Computed values

We ran r2SCAN meta-GGA on La3Ta2N5Se2 in I4/mmm and found that its per-atom electron population of the occupied N(2p) states is 4.1, its barycentre of the filled part of the N 2p band referenced to the valence band edge E_v is -2.98 eV, its per-atom electron population of the occupied Se(4p) states is 4.6 and its barycentre of the filled part of the Se 4p band referenced to the valence band edge E_v is -1.97 eV.
When Ta5Ge3 in I4/mcm is calculated with r2SCAN meta-GGA, the per-atom electron population of the occupied Ta(5d) states is 4.1, the tantalum 5d band centre (filled states only, Fermi level at zero) is -2.50 eV, the per-atom electron population of the occupied Ge(4s) states is 1.2, the germanium 4s band centre (filled states only, Fermi level at zero) is -9.88 eV, the per-atom electron population of the occupied Ge(4p) states is 2.9 and the germanium 4p band centre (filled states only, Fermi level at zero) is -4.14 eV.
When W5NiIr4 in P4/mmm is calculated with r2SCAN meta-GGA, the per-atom electron population of the occupied W(5d) states is 4.9, the tungsten 5d band centre (filled states only, Fermi level at zero) is -3.27 eV, the per-atom electron population of the occupied Ni(3d) states is 8.7, the nickel 3d band centre (filled states only, Fermi level at zero) is -2.43 eV, the per-atom electron population of the occupied Ir(5d) states is 7.8 and the iridium 5d band centre (filled states only, Fermi level at zero) is -3.77 eV.
We ran r2SCAN+U on RaGdCuO2(BO3) in P4bm and found that its per-atom electron population of the occupied Gd(5d) states is 1.2, its barycentre of the filled part of the Gd 5d band referenced to the valence band edge E_v is -3.32 eV, its per-atom electron population of the occupied Gd(4f) states is 7.1, its barycentre of the filled part of the Gd 4f band referenced to the valence band edge E_v is -3.00 eV, its per-atom electron population of the occupied Cu(3d) states is 9.2 and its barycentre of the filled part of the Cu 3d band referenced to the valence band edge E_v is -3.66 eV.
We ran r2SCAN meta-GGA on CdZnGe2As4 in I-4 and found that its per-atom electron population of the occupied Cd(4d) states is 10, its barycentre of the filled part of the Cd 4d band referenced to the valence band edge E_v is -8.58 eV, its per-atom electron population of the occupied Zn(3d) states is 10, its barycentre of the filled part of the Zn 3d band referenced to the valence band edge E_v is -7.06 eV, its per-atom electron population of the occupied Ge(4s) states is 1.3 and its barycentre of the filled part of the Ge 4s band referenced to the valence band edge E_v is -9.54 eV.
We ran r2SCAN+U+rVV10 on Cs2NaVCl6 in Fm-3m and found that its per-atom electron population of the occupied Cs(5p) states is 6.0, its barycentre of the filled part of the Cs 5p band referenced to the valence band edge E_v is -6.55 eV, its per-atom electron population of the occupied V(3d) states is 3.4, its barycentre of the filled part of the V 3d band referenced to the valence band edge E_v is -1.87 eV, its per-atom electron population of the occupied Cl(3p) states is 5.6 and its barycentre of the filled part of the Cl 3p band referenced to the valence band edge E_v is -2.11 eV.
When Sc4Zr2Sn3N3 in C2/c is calculated with r2SCAN meta-GGA, the per-atom electron population of the occupied Sc(3d) states is 1.8, the scandium 3d band centre (filled states only, Fermi level at zero) is -2.68 eV, the per-atom electron population of the occupied Zr(4d) states is 2.8, the zirconium 4d band centre (filled states only, Fermi level at zero) is -2.86 eV, the per-atom electron population of the occupied Sn(5s) states is 1.5 and the tin 5s band centre (filled states only, Fermi level at zero) is -7.65 eV.
When Sr2PdGaN in P2_1/m is calculated with r2SCAN meta-GGA, the per-atom electron population of the occupied N(2p) states is 4.6 and the nitrogen 2p band centre (filled states only, Fermi level at zero) is -2.71 eV.